First-principles data

[PET-OMat-S (machine-learned potential)] PuPt2Si2 (P4/nmm, #129), biaxially strained by +0.5% in the (001) plane (remark: not the ground state): strain energy per atom = 0.388 meV atom⁻¹, average in-plane stress (σxx + σyy)/2 (tensile > 0) = 0.705 GPa
[r2SCAN] TaMo2Ni (R-3m, #166): ΔHf = 0.33 eV/atom
[PBEsol] Co2NiCu3Sn2 (Pm, #6), under uniaxial strain of -1% in the [001] direction: V/N = 13.0 A^3/atom
[RPA@r2SCAN] Ti4GeC2Se (P-6m2, #187): ΔHf = -0.98 eV/atom
[GFN1-xTB (tight binding)] SiGe (P-6m2), -0.75% biaxial strain in the (10-10) plane: lowest ω_opt(Γ) (< 0 if imaginary) = 47.88 1/cm
[r2SCAN] RaCrF6 (R-3m, #166): crystallographic density Dx = 5.555 g/cc, mean nearest-neighbour distance = 1.960 Å, length of lattice vector a = 7.477 Å, c-axis lattice parameter = 7.261 Å, avg. NN distance at the Cr site (6 neighbors) = 1.834 Å
[LDA] Sc4NO3 (Pm-3m, #221): ΔHf = -3.20 eV/atom
[HSE06] Nb2MoO8 (Cmm2), at 2.5 GPa: calculated VBM–CBM gap = 2.50 eV
[HSE06] Ca4Bi2O (I4/mmm): calculated minimum direct band gap = 1.813 eV
[r2SCAN] K2PdCd2Cl8 (C2/m, #12) (remark: without LO-TO splitting): highest phonon wavenumber at q = 0 (without LO–TO splitting) = 338 1/cm
[DD-r2SCANH] SrPbZn2O2S2 (P3m1, #156), under uniaxial strain of +1.2% in the [11-20] direction: calculated minimum direct band gap = 3.785 eV, median of the optical transition energies = 7.495 eV
[r2SCAN] CoPtPdSi3 (P4mm, #99), under 15 GPa: V/N = 12.1 A^3/atom